We ran DD-PBE0 on HSE06 geometries on Al on Si's site next to Pt on Si's site in diamond cubic Si [Fd-3m] (charge 0, spin 1/2, about C1 symmetry, nucleus: Si with 1 Pt at 2.34 Å and 3 Si at 2.34 to 2.39 Å, 4.02 Å from the atom with the most spin) (remark: the isotropic part lacks core polarization) and found that its isotropic ²⁹Si hyperfine parameter A_iso is -23.1 MHz and its anisotropic HF interaction constant b for ²⁹Si (defined by A∥ = a + 2b) is -8.22 MHz. When the Mg_Si-H_i complex in 4H-silicon carbide (4H polytype, charge 0, spin 1/2, on the quasi-cubic site of Si, about C1 symmetry, nucleus: Si with 4 C at 1.85 to 1.89 Å, 1.85 Å from the atom with the most spin, the higher in isotropic coupling's size of 2 such) is calculated with r2SCAN on HSE06 geometries (remark: the isotropic part lacks core polarization), the isotropic ²⁹Si hyperfine parameter A_iso is 26.3 MHz and the anisotropic HF interaction constant b for ²⁹Si (defined by A∥ = a + 2b) is -1.41 MHz. We ran r2SCAN on HSE06 geometries on a vacancy of Si next to interstitial H in α-quartz SiO2 [P3221] (charge +1, spin 1, about C1 symmetry, nucleus: Si with 4 O at 1.57 to 1.80 Å, part of the defect, 3.48 Å from the atom with the most spin) (remark: the isotropic part lacks core polarization) and found that its isotropic ²⁹Si hyperfine parameter A_iso is 0.04 MHz and its anisotropic HF interaction constant b for ²⁹Si (defined by A∥ = a + 2b) is -0.44 MHz. When C on Si's site next to interstitial H in beta-Si3N4 [P63/m] (charge 0, spin 1/2, about Cs symmetry, nucleus: Si with 4 N at 1.72 to 1.80 Å, 2.93 Å from the atom with the most spin, mean of 2 alike) is calculated with PBEsol on HSE06 geometries (remark: this charge is never the stable one; the isotropic part lacks core polarization), the isotropic ²⁹Si hyperfine parameter A_iso is -46.5 MHz and the anisotropic HF interaction constant b for ²⁹Si (defined by A∥ = a + 2b) is -3.09 MHz. When the O_N-V_Si complex in sinoite (disilicon dinitride oxide) (charge 0, spin 1/2, about C1 symmetry, nucleus: Si with 1 O at 1.61 Å and 3 N at 1.69 to 1.79 Å, 2.51 Å from the atom with the most spin) is calculated with PBEsol on HSE06 geometries (remark: the isotropic part lacks core polarization), the isotropic ²⁹Si hyperfine parameter A_iso is -12.6 MHz and the anisotropic HF interaction constant b for ²⁹Si (defined by A∥ = a + 2b) is -1.56 MHz. When V_Ge in zinc-blende SiGe (an ordered alloy, charge -3, spin 1/2, about C2v symmetry, nucleus: Si with 4 Ge at 2.41 to 2.46 Å, 4.39 Å from the atom with the most spin, mean of 2 alike) is calculated with PBEsol on HSE06 geometries (remark: a lower, rearranged state exists; the state is in doubt; the isotropic part lacks core polarization), the isotropic ²⁹Si hyperfine parameter A_iso is -31.0 MHz and the anisotropic HF interaction constant b for ²⁹Si (defined by A∥ = a + 2b) is -4.39 MHz.